{"formula": "Ti7PtSi8", "sg": "Pm", "case": "As substituting for Si (site 1 of 8), 1 in 16", "xc": "DFT-PBEsol", "density of states within about 0.4 eV of the Fermi level [states/eV per atom]": 0.570}
{"formula": "Ti2CrN3", "sg": "P-3m1", "case": "(10-10) surface, 5.1 Å film", "xc": "DFT-PBEsol", "net moment [μB per atom]": 0.13}
{"formula": "NiCo", "sg": "R-3m, No. 166", "case": "(10-10) surface plane, 3.5 Å thick layer", "xc": "optB88-vdW", "surface energy [J/m²]": 2.90}
{"formula": "L12 Pd3La", "case": "(111) surface plane, 7.2 Å thick layer", "xc": "DFT-PBEsol", "mean distance to the nearest neighbour [Å]": 2.865, "distance between the film's outermost nuclei [Å]": 5.105, "shortest distance between two atoms [Å]": 2.844}
{"formula": "SiGe", "sg": "Pnma", "case": "(100) surface, 9.8 Å film, hydrogen-capped", "xc": "DFT-r2SCAN", "electron affinity [eV]": 3.67}
{"formula": "In2BAlN4", "sg": "I-4, No. 82", "case": "Cd_In center (site 2 of 2), 1 out of 10", "xc": "DFT-PBEsol", "lattice constant a [Å]": 4.583, "lattice constant c [Å]": 8.457, "mean distance from the doped site to its 4 nearest neighbours [Å]": 2.248, "change in volume per atom [%]": 0.009}
{"formula": "zinc-blende AlAs", "sg": "F-43m", "case": "(110) surface, 10.0 Å film", "xc": "DFT (LDA)", "computed band gap [eV]": 0.72, "experiment": "bulk AlAs (zincblende, F-43m): band gap 2.15 eV (298 K)"}
{"formula": "NbTiZrN3", "sg": "Imm2, No. 44", "case": "(010) surface plane, 8.9 Å thick layer", "xc": "DFT-PBE", "surface energy [J/m²]": 1.29}
{"formula": "MoWS3Se", "sg": "P3m1, No. 156", "case": "Bi_Mo center, 25% Bi substitution", "xc": "PBE+D3(BJ)", "computed gap between filled and empty levels [eV]": 0.000}
{"formula": "Al5AgTa2", "sg": "P4/mmm, No. 123", "case": "Cu_Ag center, 1 out of 4", "xc": "DFT-r2SCAN", "density of states within about 0.4 eV of the Fermi level [states/eV per atom]": 0.488}
{"formula": "Al4GeO8", "sg": "C2/m, No. 12", "case": "(001) surface plane, 15.2 Å thick layer", "xc": "DFT-r2SCAN", "computed band gap [eV]": 2.77}
{"formula": "AlInS3", "sg": "Cm, No. 8", "case": "atomically thin sheet, 1L nanosheet", "xc": "PBEsol+D3(BJ)", "remark": "doubtful", "electron affinity [eV]": 5.21}